β-Si3N4(0001) with 6.0 NH2 and 6.0 NH per nm², reaction N-SiH2(NHtBu)* + NH3 → N-SiH2(NH2)* + tBuNH2 (co-reactant's ligand exchange; following N-H* + SiH2(NHtBu)2 → N-SiH2(NHtBu)* + tBuNH2; the grafted Si is bonded to one NH of the surface), 1.50 nm² cell by ωB97M-V//r2SCAN+rVV10 (remark: r2SCAN+rVV10 missed its lab check on barriers) => activation barrier (from the adsorbed state) 1.56 eV, transition-state energy (relative to the separated reactants) 1.20 eV, reverse barrier (from the adsorbed products) 1.64 eV, overall barrier (largest rise from any state to a later one, desorption included) 1.56 eV
α-cristobalite SiO2(101) with a surface fluorine density of 4.9 nm⁻², etch step (*O)2SiF2 + CHF3(g) → (*O)SiF3 + *OCHF2 (CHF3 breaking the Si-O back bond; once the site has reacted with 1 HF), 1.63 nm² cell by HSE06-D3(BJ)//r2SCAN+rVV10 (remark: r2SCAN+rVV10 missed its lab check on barriers) => activation barrier (from the adsorbed state) 2.92 eV, transition-state energy (relative to the separated reactants) 2.75 eV, reverse barrier 2.49 eV, overall barrier (largest rise from any state to a later one) 2.92 eV
Si(100)-(2×1) slab fully F-capped at the dimers, one F per dimer atom, etch step (*O)2(*SiF)SiF + F(g) → (*O)(*SiF)SiF2 + *O• (F• breaking the Si-O back bond, from the Si side; O inserted in two of its back bonds), 1.18 nm² cell by HSE06-D3(BJ)//r2SCAN+rVV10 (remark: this method missed its lab check on barriers; a barrierless path may exist; its electronic state is in doubt; semilocal DFT tends to lower or remove radicals' barriers; the saddle covers only a later part of the step) => activation barrier (from the start of the path) -0.09 eV, transition-state energy (relative to the separated reactants) -2.64 eV, overall barrier (largest rise from any state to a later one) 0.00 eV
unpassivated Co(0001) surface, reaction MoOCl4 → MoOCl3* + Cl* (dissociative adsorption), 0.84 nm² cell by RPBE//r2SCAN+rVV10 (remark: r2SCAN+rVV10 missed its lab check on barriers; a lower path may exist) => activation barrier (from the adsorbed state) -0.03 eV, transition-state energy (relative to the separated reactants) -1.34 eV, reverse barrier 0.30 eV, overall barrier (largest rise from any state to a later one) 0.00 eV
Si0.5Ge0.5(100)-(2×1) with its dimer atoms each bearing one H, etch step (*Ge)(*Si)SiF2 + HF(g) + H2O(g) → (*Si)SiF3 + *GeH + H2O(g) (HF breaking the Si-Ge back bond, with H2O as the proton's relay; once the site has reacted with 1 HF), at a site where one Si atom starts bonded to F at 1.60, F at 1.60, Si at 2.35, Ge at 2.38 Å, 1.22 nm² cell by RPBE//r2SCAN+rVV10 (remark: r2SCAN+rVV10 missed its lab check on barriers; a lower path may exist; one random arrangement of the alloy) => activation barrier (from the adsorbed state) 1.40 eV, transition-state energy (relative to the separated reactants) 1.18 eV, reverse barrier (from the adsorbed products) 1.39 eV
4H-SiC(0001) with single-bilayer steps and hydrogen passivation everywhere but the reaction site, reaction BH2* → BH* + H* (decomposition of an adsorbed fragment; the group's H moves to a surface C atom that is two bonds from its site) at two neighbouring atoms of a step's edge (C-BH2 and bare C), 2.62 nm² cell by rev-vdW-DF2//r2SCAN+rVV10 (remark: r2SCAN+rVV10 missed its lab check on barriers) => activation barrier 0.75 eV
bare monoclinic HfO2(001), etch step CHF3(g) → CHF2 (on 1 Hf and 1 O) + F (on 2 Hf) (CHF3 breaking its C-F bond), 1.06 nm² cell by r2SCAN+rVV10 (remark: not checked against measurements; the surface is metastable, as it has a lower form) => activation barrier (from the adsorbed state) 0.69 eV, transition-state energy (relative to the separated reactants) 0.00 eV, reverse barrier 3.31 eV, overall barrier (largest rise from any state to a later one) 0.69 eV
Ge(111):H, reaction Ge2H6(g) + H* → GeH3* + GeH4(g) (exchange with a surface group; the molecule's Ge atom gives one of its own H atoms to the leaving group, and takes the surface's) at a surface Ge atom, 1.25 nm² cell by RPBE//r2SCAN+rVV10 (remark: not checked against measurements; the saddle covers only part of the step) => activation barrier (from the adsorbed state) 1.41 eV, transition-state energy (relative to the separated reactants) 1.58 eV, reverse barrier (from the adsorbed products) 1.54 eV, overall barrier (largest rise from any state to a later one, desorption included) 1.58 eV
pristine (100) surface of TiN, reaction MoCl5 → MoCl5* (between the inhibitors) at a full inhibitor layer of methanethiol (bound by MeSH → CH3S* + ½ H2; 6.2 per nm²), less one molecule per cell,, 1.78 nm² cell by optB88-vdW//r2SCAN+rVV10 (remark: not checked against measurements; its electronic state is in doubt; the adsorbed precursor is ionized, so this holds only at about one per cell; the top may be a constrained point on the way into the layer) => activation barrier (from the adsorbed state) 0.08 eV